HISS run on Y4CSeS2 (P2/m), P substituting for Se, 25% P finished: DOS within ~0.4 eV of EF = 0.225 states/eV per atom
SevenNet-0 (machine-learned potential) run on SrCaCu2As2 (P-3m1), (11-20) surface, 4.2 Å film finished: surface energy = 0.81 J/m2